First-principles data

Compound  Symmetry  System  Functional  Result
Pt2SSe3  -  Sb substituting for Se (Sb_Se) (site 5 of 6) in a sheet, doped with 8.33% antimony  r²SCAN  vertical height h between the lowest and highest atoms 2.958 Å; mean dopant–neighbour distance over the 3 closest atoms 2.649 Å; areal strain based on area per atom 0.605 %
CoC4N2H4Cl2  -  neutral C-on-Cl antisite in a sheet, 26-atom cell  r²SCAN  vertical height h between the lowest and highest atoms 4.120 Å; average outward displacement of the defect's nearest neighbors -0.148 Å; largest host-atom relaxation distance 0.261 Å
Ra2TeH2  -  slab model of the (101) surface, ca. 8 Å thick, in the ordered crystal's own setting, outermost H sites occupied by Cl  PBEsol  vertical height h between the lowest and highest atoms 8.076 Å; dNN between a substituted site and the rest of the film 3.076 Å
CuC2NH2Br  P-1, No. 2  2D form, 2L  HSE06+D3  vertical height h between the lowest and highest atoms 9.938 Å; mean interlayer d-spacing 5.972 Å